* Cs3AuI2 (#164): r2SCAN+rVV10 CBM effective mass 0.53 m0